ordered Hf0.5Zr1.5NbN3 [P-6m2], Zr(Hf)^× center, periodic cell with 48 atoms by PBEsol => density of states within about 0.4 eV of the Fermi level 0.349 states/eV per atom
LiInTaNbN4 [F222] by r2SCAN => density of states within about 0.4 eV of the Fermi level 0.277 states/eV per atom
Pt by LDA (remark: doubtful) => density of states within about 0.4 eV of the Fermi level 1.465 states/eV per atom
Cu2Ag2In3Sn [Pmm2] by LDA => density of states within about 0.4 eV of the Fermi level 0.343 states/eV per atom